First-principles data

Compound; Space group; System; Functional; WF [eV]
In5La9Ru4(101) surface; I4/mmm, #139; top layer La, then Ru; r2SCAN; 2.30
Al2Si2Sr3(001) surface; Immm, #71; top layer Sr, then Si; r2SCAN; 1.79